| crystal | space group | system | theory | remark | result |
|---|---|---|---|---|---|
| polar orthorhombic (Pca21) Hf0.5Zr0.5O2 with Gd on 6.25% of the cation sites and compensating vacancies on 1.56% of the O sites | - | clamped to the polar phase's (001) plane at +3% biaxial strain, in its own lowest orientation, one quasi-random Hf15Zr15Gd2O63 cell | HSE06 on r2SCAN+rVV10 geometries | not checked against measurements; 4f levels left out | calculated electronic band gap (counting any defect levels) 4.95 eV |
| the reaction NHN* → NH* + N* on Ni(111) | - | - | rev-vdW-DF2 | this method missed its lab check | intrinsic activation energy of the surface step, from the adsorbed reactant 0.63 eV |
| clean Si(100)-p(2×2) with buckled dimers | - | C atom (in C9H24HfN3; bonded to 3 H and N; one of 3 alike) of the adsorbed product of the step Hf(NEtMe)4 → Hf(NEtMe)3* + NEtMe*, adsorbed at a surface density of 0.85 × 10¹⁴ per cm² | r2SCAN on r2SCAN+rVV10 geometries | the product may have lower forms | Bader charge on C in the ground state 0.35 e; Q_Bader of C (final state, incl. core-hole charge) -0.81 e; ΔN_Bader of the adsorbate (core-hole state minus ground state, overestimates charge transfer) 0.21; spread of the C 1s initial-state shifts across like atoms (highest minus lowest) 0.14 eV |
| adsorbate-free W(110) against non-crystalline Si3N4 with 4.3 NH2 and 4.3 NH per square nanometre | - | initial uptake of tetrakis(dimethylamido)hafnium after the inhibitor iodoethane (100 Pa; a full layer wherever it stays), gas-phase precursor at a pressure of 10 Pa | transition-state theory on rev-vdW-DF2//r2SCAN+rVV10 (no better than guessing on published processes) | this method missed its lab check on sticking probabilities; first steps on ideal surfaces, not a film's selectivity; one patch of a glass that a learned potential made; the limits are for a further step that takes 1 s or no time; the slab has a lower form; this approach missed its lab check on selectivity; uptake on W(110) may be too high | lower limit of log_10[R_uptake(W(110))/R_uptake(Si3N4)] at 150 °C -13.1; lower limit of log_10[R_uptake(W(110))/R_uptake(Si3N4)] at 250 °C -10.7; lower limit of log_10[R_uptake(W(110))/R_uptake(Si3N4)] at 350 °C -9.0; upper limit of the log10 uptake-rate ratio W(110)/Si3N4 at 150 °C -11.1; upper limit of the log10 uptake-rate ratio W(110)/Si3N4 at 250 °C -9.0; upper limit of the log10 uptake-rate ratio W(110)/Si3N4 at 350 °C -7.6 |
| bare TiN(100) | - | WCl5 adsorbed on a full inhibitor layer of butanethiol (bound by BuSH → C4H9S* + ½ H2; 5.6 per nm²), less one molecule per cell,, 1.78 nm² cell | r2SCAN+rVV10 | not checked against measurements; its electronic state is in doubt; the reference layer relaxed to a lower form | E_ads of the molecule (negative = bound) -0.77 eV |
| SiF3I adsorbate on Ni-terminated δ-Ni2Si(100) (lattice axes b < a < c) | - | - | RPBE//rev-vdW-DF2 | the same calculation in rev-vdW-DF2 missed its lab check | E_ads (negative if bound) -0.10 eV; ΔE_form (ref. HF(g), SiH4(g), HI(g), H2(g)) -4.08 eV |
| surface vacancy defect (V_Mo) on BCC molybdenum (321) | - | unreconstructed surface | r²SCAN | not checked against measurements | ν0 along [-111] from the Vineyard formula 24 THz; magnitude of the imaginary frequency at the saddle point, along [-111] 2.4 THz |
| Ru(PhEt)(chd) adsorbed on Ru(10-15) | - | PhEt: ethylbenzene, chd: 1,3-cyclohexadiene | detailed balance with unit sticking on rev-vdW-DF2 | this method missed its lab check on binding energies; a bond is so stretched that an adsorbate may be little more than its pieces; some starts fell apart, so it may be short-lived | log10 of the thermal desorption rate constant k_des in s⁻¹ at 200 °C -40.7; log10 of the thermal desorption rate constant k_des in s⁻¹ at 300 °C -30.3; log10 of the thermal desorption rate constant k_des in s⁻¹ at 400 °C -23.0 |
| amorphous In-Ga-O with In:Ga = 1:1 | - | Ga atom (neighbours O at 1.85, 1.90, 1.95 and 2.02 Å; H at 1.68 Å; nearest metal In at 3.11 Å; 1.68 Å from the defect) at an O vacancy holding one H (charge +1; as H on metal; the missing O was bonded to 1 In and 3 Ga; nearest metals Ga at 1.8 Å, In at 2.0 Å, Ga at 2.5 Å, Ga at 2.7 Å and Ga at 3.0 Å) | HSE06 on r2SCAN geometries | such values missed their lab check; a learned potential made the glass | nuclear quadrupole coupling constant C_Q of ⁷¹Ga -21.3 MHz; quadrupolar asymmetry parameter ηQ 0.83 |
| hydroxylated monoclinic ZrO2(-111), with 4.5 bridging OH per nm² | - | tricarbonyl(trimethylenemethane)ruthenium adsorbed on a full inhibitor layer of butanal (bound by butanal + H* → C4H9O*; 3.0 per nm²), 1.33 nm² cell, gas at 10 Pa | transition-state theory on optB88-vdW//r2SCAN+rVV10 | not checked against measurements; with estimated vibrations | log₁₀ of the equilibrium fractional surface coverage of the undissociated molecule at 250 °C, reactions excluded -7.2 |
| short-circuited NbN(111)/AlN(0001)/NbN(111) capacitor with a wurtzite film and N-terminated electrodes | - | 8-cation-layer film, NaCl-type NbN coherently strained to it, single domain, atomically abrupt interfaces, polarization pointing from layer 1 to the last layer | r2SCAN+rVV10 | not checked against measurements; an electrode reconstructed | DOS(EF) of cation plane 7 0.00037 per eV per cation; DOS(EF) of cation plane 8 0.0027 per eV per cation |
| (2 1 0) Cu surface | No. 225 | 16.0 Å slab model cut between planes separated by 0.80 Å, positions optimized in a (1×1) cell, copper site 0.68 Å deeper than the outermost atom | r²SCAN | - | outward displacement from the ideal bulk position -0.01 Å; lateral displacement relative to the bulk-terminated position 0.00 Å; net Bader charge -0.02 e; d_min(Cu-Cu) 2.482 Å |